Calculated properties

* RbSn2Br5 (I4/mcm): r²SCAN cohesive energy 2.89 eV atom⁻¹